Computed values

Task: estimate the RPBE//rev-vdW-DF2 result for the reaction Ru(MeCp)2(g) + 5/2 (CH3)3CNH2(g) → Ru(s) + 39/4 C2H4(g) + 5/2 HCN(g) (remark: this method missed its lab check, putting depositions too far uphill).
Answer: ZPE-uncorrected reaction energy (electronic energies only) 9.02 eV, ΔG at 200 °C with each gas at 1 bar 1.12 eV, ΔG at 300 °C with each gas at 1 bar -0.33 eV and ΔG at 400 °C with each gas at 1 bar -1.77 eV

Task: estimate the optB88-vdW//rev-vdW-DF2 result for the reaction 2 MoOCl3(g) + 2 SiH4(g) → Mo(s) + MoO2Cl2(g) + 2 SiCl2(g) + 4 H2(g) (remark: this method missed its lab check, putting depositions too far uphill).
Answer: ZPE-uncorrected reaction energy (electronic energies only) 0.17 eV, ΔG at 200 °C with each gas at 1 bar -1.55 eV, ΔG at 300 °C with each gas at 1 bar -1.86 eV and ΔG at 400 °C with each gas at 1 bar -2.19 eV